Calculated properties

KLa3Hf4Sb2Te2O24 in P-3 | HSE06 hybrid DFT | calculated VBM–CBM gap: 4.99 eV
K2(NO2)(NO3) in P1 | HSE06 hybrid DFT | calculated VBM–CBM gap: 4.54 eV